r2SCAN+U+rVV10 run on Cd3MnCl8 in #166 finished: n-type DOS effective mass = 0.40 m0, effective density of states at the conduction band edge at room temperature = 6.5e+18 cm⁻³, ΔE to next CB (same spin) = 0.57 eV, mh* = 2.6 m0, hole density-of-states effective mass = 3.4 m0, effective density of states at the valence band edge at room temperature = 1.6e+20 cm⁻³
r2SCAN+rVV10 run on NaLiBr2 in I-42d finished: n-type DOS effective mass = 0.40 m0, effective density of states at the conduction band edge at room temperature = 6.4e+18 cm⁻³, energy offset of the second conduction band from the first = 1.22 eV, mh* = 3.1 m0, hole density-of-states effective mass = 3.9 m0, effective density of states at the valence band edge at room temperature = 1.9e+20 cm⁻³
r²SCAN run on Y4N2S3 in #12 finished: n-type DOS effective mass = 2.2 m0, effective density of states at the conduction band edge at room temperature = 7.9e+19 cm⁻³, energy offset of the second conduction band from the first = 1.07 eV, mh* = 0.79 m0, hole density-of-states effective mass = 1.1 m0, effective density of states at the valence band edge at room temperature = 2.9e+19 cm⁻³
r2SCAN+U run on BaCrF5 in #19 finished: n-type DOS effective mass = 24 m0, effective density of states at the conduction band edge at room temperature = 3e+21 cm⁻³, ΔE to next CB (same spin) = 0.00 eV, mh* = 40 m0, hole density-of-states effective mass = 29 m0, effective density of states at the valence band edge at room temperature = 3.8e+21 cm⁻³
r²SCAN run on Cr2TiS4 in #8 finished: n-type DOS effective mass = 7.0 m0, effective density of states at the conduction band edge at room temperature = 4.6e+20 cm⁻³, ΔE to next CB (same spin) = 0.07 eV, mh* = 0.89 m0, hole density-of-states effective mass = 0.90 m0, effective density of states at the valence band edge at room temperature = 2.1e+19 cm⁻³
r2SCAN+U run on Sr3Fe2MoO9 in C2/m finished: n-type DOS effective mass = 4.0 m0, effective density of states at the conduction band edge at room temperature = 2e+20 cm⁻³, ΔE to next CB (same spin) = 0.11 eV, mh* = 1.4 m0, hole density-of-states effective mass = 3.4 m0, effective density of states at the valence band edge at room temperature = 1.6e+20 cm⁻³
r2SCAN+rVV10 run on RaSr2P2 in #164 finished: n-type DOS effective mass = 1.6 m0, effective density of states at the conduction band edge at room temperature = 4.9e+19 cm⁻³, energy offset of the second conduction band from the first = 1.21 eV, mh* = 1.4 m0, hole density-of-states effective mass = 3.6 m0, effective density of states at the valence band edge at room temperature = 1.7e+20 cm⁻³
r2SCAN+U run on U3F12·H2O in #8 finished: n-type DOS effective mass = 12 m0, effective density of states at the conduction band edge at room temperature = 1e+21 cm⁻³, ΔE to next CB (same spin) = 0.03 eV, absolute energy difference between the majority- and minority-spin conduction band edges = 1.04 eV, hole density-of-states effective mass = 16 m0, effective density of states at the valence band edge at room temperature = 1.6e+21 cm⁻³
r²SCAN run on K2AgPbF8 in #2 finished: n-type DOS effective mass = 5.5 m0, effective density of states at the conduction band edge at room temperature = 3.3e+20 cm⁻³, ΔE to next CB (same spin) = 1.12 eV, absolute energy difference between the majority- and minority-spin conduction band edges = 1.08 eV, mh* = 17 m0, hole density-of-states effective mass = 8.5 m0
r²SCAN run on MgScGaS4 in #74 finished: n-type DOS effective mass = 0.27 m0, effective density of states at the conduction band edge at room temperature = 3.5e+18 cm⁻³, energy offset of the second conduction band from the first = 1.37 eV, mh* = 0.94 m0, hole density-of-states effective mass = 2.0 m0, effective density of states at the valence band edge at room temperature = 7.2e+19 cm⁻³
r2SCAN+rVV10 run on Ba4TeSe2S in #74 finished: n-type DOS effective mass = 0.78 m0, effective density of states at the conduction band edge at room temperature = 1.7e+19 cm⁻³, energy offset of the second conduction band from the first = 0.00 eV, mh* = 0.81 m0, hole density-of-states effective mass = 1.1 m0, effective density of states at the valence band edge at room temperature = 2.8e+19 cm⁻³
r2SCAN+rVV10 run on C13H12ClN3O4 in #15 finished: n-type DOS effective mass = 9.7 m0, effective density of states at the conduction band edge at room temperature = 7.6e+20 cm⁻³, energy offset of the second conduction band from the first = 0.21 eV, mh* = 4.1 m0, hole density-of-states effective mass = 6.1 m0, effective density of states at the valence band edge at room temperature = 3.8e+20 cm⁻³
r2SCAN+rVV10 run on CsSmMgCl6 in P312 finished: n-type DOS effective mass = 3.5 m0, effective density of states at the conduction band edge at room temperature = 1.7e+20 cm⁻³, energy offset of the second conduction band from the first = 0.14 eV, mh* = 6.3 m0, hole density-of-states effective mass = 14 m0, effective density of states at the valence band edge at room temperature = 1.3e+21 cm⁻³
r2SCAN+rVV10 run on Mg2CdSeS2 in #36 finished: n-type DOS effective mass = 0.24 m0, effective density of states at the conduction band edge at room temperature = 3e+18 cm⁻³, energy offset of the second conduction band from the first = 1.08 eV, mh* = 2.3 m0, hole density-of-states effective mass = 3.0 m0, effective density of states at the valence band edge at room temperature = 1.3e+20 cm⁻³
r2SCAN+rVV10 run on KPb2InBr6 in #146 finished: n-type DOS effective mass = 3.0 m0, effective density of states at the conduction band edge at room temperature = 1.3e+20 cm⁻³, energy offset of the second conduction band from the first = 0.00 eV, mh* = 2.7 m0, hole density-of-states effective mass = 2.5 m0, effective density of states at the valence band edge at room temperature = 1e+20 cm⁻³
r²SCAN run on K3AuSn4 in Pmmn finished: n-type DOS effective mass = 0.69 m0, effective density of states at the conduction band edge at room temperature = 1.4e+19 cm⁻³, energy offset of the second conduction band from the first = 0.00 eV, mh* = 0.51 m0, hole density-of-states effective mass = 1.8 m0, effective density of states at the valence band edge at room temperature = 6e+19 cm⁻³
r2SCAN+rVV10 run on RbAgRuCl6 in C2 finished: n-type DOS effective mass = 3.3 m0, effective density of states at the conduction band edge at room temperature = 1.5e+20 cm⁻³, ΔE to next CB (same spin) = 0.01 eV, absolute energy difference between the majority- and minority-spin conduction band edges = 1.42 eV, mh* = 3.2 m0, hole density-of-states effective mass = 2.7 m0
r²SCAN run on YNb3S6 in #193 finished: n-type DOS effective mass = 1.1 m0, effective density of states at the conduction band edge at room temperature = 2.8e+19 cm⁻³, energy offset of the second conduction band from the first = 0.45 eV, mh* = 0.52 m0, hole density-of-states effective mass = 0.52 m0, effective density of states at the valence band edge at room temperature = 9.3e+18 cm⁻³
r2SCAN+rVV10 run on C10H13ClN6O3 in #2 finished: n-type DOS effective mass = 7.5 m0, effective density of states at the conduction band edge at room temperature = 5.2e+20 cm⁻³, energy offset of the second conduction band from the first = 0.26 eV, mh* = 14 m0, hole density-of-states effective mass = 11 m0, effective density of states at the valence band edge at room temperature = 9.5e+20 cm⁻³
r²SCAN run on NbOsSb in F-43m finished: n-type DOS effective mass = 0.65 m0, effective density of states at the conduction band edge at room temperature = 1.3e+19 cm⁻³, energy offset of the second conduction band from the first = 1.65 eV, mh* = 0.57 m0, hole density-of-states effective mass = 2.3 m0, effective density of states at the valence band edge at room temperature = 8.7e+19 cm⁻³
r²SCAN run on Na3NdY2S6 in #12 finished: n-type DOS effective mass = 1.4 m0, effective density of states at the conduction band edge at room temperature = 4.2e+19 cm⁻³, energy offset of the second conduction band from the first = 0.38 eV, mh* = 1.3 m0, hole density-of-states effective mass = 2.9 m0, effective density of states at the valence band edge at room temperature = 1.3e+20 cm⁻³
r2SCAN+rVV10 run on Rb2K3InBr6 in #12 finished: n-type DOS effective mass = 1.2 m0, effective density of states at the conduction band edge at room temperature = 3.3e+19 cm⁻³, energy offset of the second conduction band from the first = 0.35 eV, mh* = 4.8 m0, hole density-of-states effective mass = 6.9 m0, effective density of states at the valence band edge at room temperature = 4.5e+20 cm⁻³
r²SCAN run on MnScInS3 in #62 finished: n-type DOS effective mass = 2.4 m0, effective density of states at the conduction band edge at room temperature = 9.2e+19 cm⁻³, ΔE to next CB (same spin) = 0.00 eV, mh* = 2.0 m0, hole density-of-states effective mass = 3.2 m0, effective density of states at the valence band edge at room temperature = 1.4e+20 cm⁻³
r2SCAN+U+rVV10 run on K3Mn2Br2Cl5 in #139 finished: n-type DOS effective mass = 5.4 m0, effective density of states at the conduction band edge at room temperature = 3.1e+20 cm⁻³, ΔE to next CB (same spin) = 0.00 eV, mh* = 3.9 m0, hole density-of-states effective mass = 5.2 m0, effective density of states at the valence band edge at room temperature = 3e+20 cm⁻³
r2SCAN+U run on KCa2CeBr8 in #10 finished: n-type DOS effective mass = 19 m0, effective density of states at the conduction band edge at room temperature = 2e+21 cm⁻³, ΔE to next CB (same spin) = 0.00 eV, absolute energy difference between the majority- and minority-spin conduction band edges = 0.88 eV, hole density-of-states effective mass = 20 m0, effective density of states at the valence band edge at room temperature = 2.2e+21 cm⁻³
r2SCAN+rVV10 run on SrCa2SnBr8 in #10 finished: n-type DOS effective mass = 5.1 m0, effective density of states at the conduction band edge at room temperature = 2.9e+20 cm⁻³, energy offset of the second conduction band from the first = 0.12 eV, mh* = 1.1 m0, hole density-of-states effective mass = 1.3 m0, effective density of states at the valence band edge at room temperature = 3.6e+19 cm⁻³
r2SCAN+rVV10 run on KNa2IrCl6 in #146 finished: n-type DOS effective mass = 15 m0, effective density of states at the conduction band edge at room temperature = 1.5e+21 cm⁻³, energy offset of the second conduction band from the first = 0.01 eV, mh* = 4.2 m0, hole density-of-states effective mass = 13 m0, effective density of states at the valence band edge at room temperature = 1.2e+21 cm⁻³
r²SCAN run on ScV3O9 in #15 finished: n-type DOS effective mass = 1.9 m0, effective density of states at the conduction band edge at room temperature = 6.4e+19 cm⁻³, energy offset of the second conduction band from the first = 0.14 eV, mh* = 9.6 m0, hole density-of-states effective mass = 14 m0, effective density of states at the valence band edge at room temperature = 1.2e+21 cm⁻³
r²SCAN run on CsHSeO3 in P-1 finished: n-type DOS effective mass = 3.8 m0, effective density of states at the conduction band edge at room temperature = 1.9e+20 cm⁻³, energy offset of the second conduction band from the first = 0.35 eV, mh* = 4.6 m0, hole density-of-states effective mass = 6.0 m0, effective density of states at the valence band edge at room temperature = 3.7e+20 cm⁻³
r2SCAN+rVV10 run on Cs3Bi7Se12 in Cm finished: n-type DOS effective mass = 0.43 m0, effective density of states at the conduction band edge at room temperature = 7e+18 cm⁻³, energy offset of the second conduction band from the first = 0.27 eV, mh* = 0.46 m0, hole density-of-states effective mass = 0.71 m0, effective density of states at the valence band edge at room temperature = 1.5e+19 cm⁻³
r2SCAN+rVV10 run on Cs3Mg2PuCl9 in #164 finished: n-type DOS effective mass = 0.25 m0, effective density of states at the conduction band edge at room temperature = 3.2e+18 cm⁻³, ΔE to next CB (same spin) = 0.20 eV, absolute energy difference between the majority- and minority-spin conduction band edges = 0.20 eV, hole density-of-states effective mass = 14 m0, effective density of states at the valence band edge at room temperature = 1.3e+21 cm⁻³
r²SCAN run on Rb2Sn(PO4)2 in #147 finished: n-type DOS effective mass = 0.60 m0, effective density of states at the conduction band edge at room temperature = 1.2e+19 cm⁻³, energy offset of the second conduction band from the first = 1.40 eV, mh* = 15 m0, hole density-of-states effective mass = 19 m0, effective density of states at the valence band edge at room temperature = 2.1e+21 cm⁻³